DFT results

According to MACE-MPA-0 (machine-learned potential), Rb₂CsNbO₄ (space group Aem2) has a highest zone-centre vibration of the computed cell of 750.7 cm⁻¹ and an energy relative to the I-42m order of 12.68 meV/atom. According to DFT (PBEsol), CuCdGaS3 (space group Cc) (P1 order with 71% unlike pairs) has a highest zone-centre vibration of the computed cell of 365.2 cm⁻¹ and an energy relative to the Cm order of 1.517 meV/atom. At the MACE-MPA-0 (machine-learned potential) level, SrLaVO4 (space group Cmmm) shows a highest zone-centre vibration of the computed cell of 687.6 cm⁻¹ and an energy relative to the I4mm order of 13.86 meV/atom. According to DFT (PBEsol), AmP (space group R-3m) (remark: not the ground state) has a highest zone-centre vibration of the computed cell of 248.5 cm⁻¹ and a largest spin moment on one atom of 5.795 μB. According to PET-OMat-S (machine-learned potential), Mg₂ScWO₆ (space group R3) (ordered R3 structure with 12% unlike-atom pairs) has a highest zone-centre vibration of the computed cell of 802.4 cm⁻¹ and an energy relative to the R3 order with 100% unlike pairs of 175.0 meV/atom. At the DFT (PBEsol) level, K₂HgSiTe₄ (space group P4₂/mcm) (ordered P4̄2m structure with 0% unlike-atom pairs) shows a highest zone-centre vibration of the computed cell of 381.6 cm⁻¹ and an energy relative to the I-42m order of 53.55 meV/atom. At the SevenNet-0 (machine-learned potential) level, HfSn₂SiO₈ (space group Pmm2) shows a highest zone-centre vibration of the computed cell of 820.9 cm⁻¹ and an energy relative to the Immm order of 26.04 meV/atom. According to EAM (force field), ZrCo₂Al (space group Pm3̄m) has a highest zone-centre vibration of the computed cell of 292.3 cm⁻¹ and an energy relative to the Fm-3m order of -25.60 meV/atom.